First-principles data

4H-silicon carbide [P6₃mc], substitutional Au on the Si site, 4H polytype, charge 0, spin 3/2, on the hexagonal site of Si, about C3v symmetry, nucleus: Si with 4 C at 1.86 to 1.88 Å, 3.11 Å from the atom with the most spin, mean of 3 alike; r²SCAN on HSE06 geometries (remark: the isotropic part lacks core polarization); ²⁹Si Fermi contact term: 2.74 MHz; ²⁹Si dipolar hyperfine coupling T (A∥ = a_iso + 2T): -0.26 MHz
c-silicon, Au at a substitutional site paired with Ga at a substitutional site, charge 0, spin 1, about C3v symmetry, nucleus: Si with 3 Si at 2.34 to 2.37 Å and 1 Ga at 2.39 Å, 4.01 Å from the atom with the most spin, mean of 3 alike; r²SCAN on HSE06 geometries (remark: the ground state is unsure; the isotropic part lacks core polarization); ²⁹Si Fermi contact term: -7.77 MHz; ²⁹Si dipolar hyperfine coupling T (A∥ = a_iso + 2T): -2.04 MHz